We ran r²SCAN on Sb_Mg (4-fold site) in ordered inverse spinel magnesium orthotitanate (1 in every 8 substituted) and found that its cell spin magnetic moment is 1.001 μ_B and its maximum atom-resolved spin moment is 0.425 μ_B.
We ran DFT-LDA on a (010) slab of YGe2NbO6 (space group Amm2, no. 38) (9.3 Å thin film) and found that its valence band maximum below the vacuum level is 6.34 eV.